At the SevenNet-l3i5 (machine-learned potential) level, In₂GaPAs₂ (space group No. 8) (ε_biax = -2% in the (001) plane) shows a lowest zone-center optical phonon frequency (negative if imaginary) of 67.54 cm-1.

At the EAM (force field) level, WMo intermetallic (space group No. 67) (ε_biax = -0.8% in the (001) plane) shows a lowest zone-center optical phonon frequency (negative if imaginary) of 99.69 cm-1.

According to GGA-PBEsol, NaZn₂ intermetallic (space group No. 227) (at a pressure of 2.5 GPa) has a lowest zone-center optical phonon frequency (negative if imaginary) of 98.53 cm-1.

At the GFN1-xTB (tight binding) level, In₆P₅As (space group No. 21) (biaxially strained by -2.4% in the (001) plane, cell otherwise fixed) shows a lowest zone-center optical phonon frequency (negative if imaginary) of 27.15 cm-1.

According to GGA-PBE, magnesium germanium nitride (MgGeN₂) (space group No. 160) (ε_biax = -2% in the (0001) plane) has a lowest zone-center optical phonon frequency (negative if imaginary) of 148.0 cm-1.

At the LDA+U level, Cs₂AuCuO₄ (cesium gold copper oxide) (space group No. 38) shows a lowest zone-center optical phonon frequency (negative if imaginary) of 56.64 cm-1.

At the GGA-PBE level, Cu2InAlO4 (space group P-3m1) (on the lattice of Cu2GaAlO4) shows a lowest zone-center optical phonon frequency (negative if imaginary) of 25.42 cm-1, a ⟨ε_∞⟩ of 5.666 and a static refractive index n(0) averaged over directions of 2.380.

According to PET-MAD-S 1.6+D3(BJ) (machine-learned potential), La₂SSe₂ (space group No. 187) (ε_biax = -2.4% in the (10-10) plane) has a lowest zone-center optical phonon frequency (negative if imaginary) of -59.53 cm-1.

At the RPBE level, Mg5Se2Te3 (space group I-4m2) shows a lowest zone-center optical phonon frequency (negative if imaginary) of 26.26 cm-1.

At the GGA-PBEsol level, CuAlTi₂O₆ (copper aluminum titanium oxide) (space group No. 146) (ε_biax = -2.25% in the (0001) plane) shows a lowest zone-center optical phonon frequency (negative if imaginary) of 109.3 cm-1.

At the PET-OMat-S (machine-learned potential) level, Fe₂CoPtNi₄ intermetallic (space group No. 47) shows a lowest zone-center optical phonon frequency (negative if imaginary) of 115.8 cm-1.

According to GGA-PBE, MoTaN₂ (molybdenum tantalum nitride) (space group No. 123) has a lowest zone-center optical phonon frequency (negative if imaginary) of -345.4 cm-1.

At the SevenNet-0 (machine-learned potential) level, hexagonal Gd2O3 (space group P-3m1) shows a lowest zone-center optical phonon frequency (negative if imaginary) of 93.85 cm-1.

According to LDA, In₂ClI (space group No. 38) has a lowest zone-center optical phonon frequency (negative if imaginary) of -28.93 cm-1.

According to GGA-PBEsol, LiBaAs (space group P-6m2) has a lowest zone-center optical phonon frequency (negative if imaginary) of 78.59 cm-1.

At the PBE+D3(BJ) level, Sb2STe2 (space group R3m) (-0.5% biaxial strain in the (0001) plane) shows a lowest zone-center optical phonon frequency (negative if imaginary) of 52.39 cm-1.